compound	space group	system	method	remark	total (electronic + ionic) dielectric constant
silicon diselenide	#154	-	DFT (LDA)	-	11.7
In$_{2}$SnTe$_{5}$	#1	-	DFT (PBEsol)	doubtful	26.9
YSc$_{2}$In$_{3}$N$_{6}$	#156	-	DFT (PBEsol)	-	44.2
Na2TaBiO6	R3	at 8 GPa	DFT (r2SCAN)	doubtful: two programs disagree under PBEsol	38.7
cesium tin fluoride	#161	-	DFT (r2SCAN)	-	6.3
Cs$_{4}$HCl$_{2}$Br	#10	-	r²SCAN+D4	-	7.0
CuInGeS$_{4}$	#82	-	DFT (PBEsol)	doubtful	10.7
Na3Sr3AsSb2	P-62m	at 4.5 GPa	DFT (PBEsol)	doubtful	15.0
BiScF$_{6}$	#148	-	DFT (PBEsol)	-	10.0
Be$_{3}$Zn$_{3}$Te$_{4}$Se$_{2}$	#1	-	DFT (r2SCAN)	-	9.3
LaTeO$_{3}$F	#2	+0.5% [100] uniaxial strain	DFT (r2SCAN)	-	8.8
AgBC4N4	P-43m	-	DFT (PBEsol)	-	3.0